First-principles data

Calculations on VPd5Te [P4/mmm] (-0.75% uniaxial strain along [001]) with DFT-PBEsol yield a mean atomic volume of 16 Å³ per atom.
With DFT (LDA), we obtain for TaSn2S6 [R-3] a DOS within ~0.2 eV of E$_F$ of 0.232 states/eV per atom.
With DFT-HSE06, we obtain for InO$_7$ScSi$_2$ [Imma] a calculated minimum direct energy gap of 5.264 eV.
With DFT-r2SCAN, we obtain for SrAuSn2 [Cmcm] (+2% uniaxial strain along [100], other dimensions held) a mean nearest-neighbour (NN) spacing of 2.945 angstrom, a d$_{min}$(Au–first shell) of 2.686 angstrom and a longest Au–neighbour distance in the first coordination sphere of 2.856 angstrom.
With HSE12s, we obtain for rhodium cobalt silicide (Rh$_4$CoSi$_2$) [R-3m] (moments aligned in the same direction) a calculated E$_{gap}$ of 0.0 eV.
Calculations on ZrMoSi2C4 [P3m1] with PET-OMat-S (machine-learned potential) yield a stiffness matrix element C11 of 295.4 GPa, a stiffness matrix element C12 of 103.1 GPa, a stiffness matrix element C13 of 110.3 GPa, a stiffness matrix element C33 of 365.1 GPa and a stiffness matrix element C44 of -34.04 GPa.
Calculations on Cd$_3$MgS$_3$Se [Amm2] with MACE-MPA-0+D3(BJ) (machine-learned potential) yield a bulk modulus of 54 GPa.
Calculations on C$_2$H$_7$ClN$_4$O$_5$ [P2$_1$/c] (pressurized to 4 GPa) with HSE06+D3(BJ) (remark: without LO-TO splitting) yield a maximum zone-center phonon frequency (no LO-TO splitting) of 3707 cm-1.
Calculations on Ca2MgAg4Al3 [P-4m2] with TPSS (remark: doubtful: it includes the strain energy of another functional's geometry) yield a ΔE$_f$ of -0.2 eV per atom.
With LC-ωPBE, we obtain for S [C2/c] a calculated E$_{gap}$ of 8.0 eV. Experiment gives S (Fddd) a band gap of 2.65 eV (direct).
With r2SCAN+D3(BJ), we obtain for C6H3F3 [C2/c] (at 3 GPa) an electron effective mass m* of 2.58 m0.
With DFT (LDA), we obtain for the Y-Ag-Al compound Y$_3$Ag$_4$Al$_2$ [C2/m] a mean atomic volume of 20 Å³ per atom.
With HSEsol, we obtain for magnesium scandium oxide (Mg$_3$Sc$_2$O$_6$) [R3m] an electron effective mass m* of 0.75 m0.
Calculations on the Hf-Zr-Co-Bi compound Hf$_3$Zr$_3$CoBi$_2$ [P-62m] with AM05 yield a ΔE$_f$ of -0.4 eV per atom.
With DFT-r2SCAN, we obtain for C$_6$Si$_5$Sn [R3] a calculated minimum direct energy gap of 3.023 eV.
With DFT-PBEsol, we obtain for AsBiS$_3$Se$_2$Sn$_2$ [Cm] a ΔE$_f$ of -0.3 eV per atom.